First-principles data

DFT-r2SCAN gives Al5N3PAs (R3m, no. 160) (on the lattice of Ga5N3PAs) (remark: doubtful) a D(E) averaged from about 0.2 eV below to about 0.2 eV above E_F of 0.074 states/eV per atom. r2SCAN+rVV10 gives MnSn2Se3S3 (Cm, no. 8) (+1% biaxial strain in the (001) plane) a theoretical bandgap of 0.25 eV. PET-OMAD-S (machine-learned potential) gives HfV2C2 (C2/m) (C2/m order) a S-wave velocity of the polycrystalline material of 3.579 km/s and a Debye temperature (elastic) of 523.6 K. PET-OMAD-S (machine-learned potential) predicts that kesterite-type ZnCu2GeTe4 (at 4.5 GPa) has a volume of 24.9 Å³/atom. PET-OMAD-S (machine-learned potential) gives indium mercury sulfide (In4HgS3) (P2/c, no. 13) a volume of 22.9 Å³/atom. LAK predicts that PbMnWO6 (P312) has a net spin moment of 0.33 Bohr magnetons per atom. DFT-PBEsol predicts that chromium silver mercury selenide (Cr4AgHgSe8) (F-43m, no. 216) (spins parallel) has a largest local magnetic moment (spin contribution) of 2.707 Bohr magnetons, a D(E) averaged from about 0.4 eV below to about 0.4 eV above E_F of 0.317 states/eV per atom and a spin polarization around the Fermi energy of 72.26 %. DFT-PBEsol gives BaCu2P2 (I4/mmm) a formation energy per atom of -0.59 eV atom⁻¹.